Computed values

compound & space group & functional & remark & result \\
\hline
InV$_{3}$O$_{9}$(101) & C2/c & RPBE & relaxed again to a volume 9% larger than its try's & energy of adsorption of H$_{2}$O (GGA-RPBE) -0.75 eV \\
Ba$_{3}$Ni$_{2}$O$_{6}$ & I4/mmm & r2SCAN & the magnetic order is undecided & total magnetic moment per atom 0.00 μB/atom \\